## CH₃-terminated amorphous SiO₂ (4.1 Si-CH₃ nm⁻²), surface C atom (bonded to 3 H and Si; 0.7 Å below the surface's top heavy atom; one of 6 alike)
PBEsol ΔSCF on r²SCAN+rVV10 geometries results
remark: its lab check passed, but had no case like this; one small patch, and a learned potential made the glass
vacuum-referenced C 1s core-level binding energy calibrated against one experimental peak: 289.33 eV

## bare Ru(0001) slab, C atom (bonded to 2 H and 2 C; one of 2 alike) of intact adsorbed trimethyl(pyrrolidino)silane, 0.99 nm⁻² coverage
r²SCAN ΔSCF on r²SCAN+rVV10 geometries results
remark: its lab check passed, but had no case like this; the hole is probably overscreened in this small cell
C 1s core-level binding energy relative to EF (calibrated against one experimental peak): 285.36 eV